Computed values

SnBeSb2 (I-42d, no. 122) was studied in PBEsol-1/2, where its PBEsol-1/2 band gap equals 0.73 eV.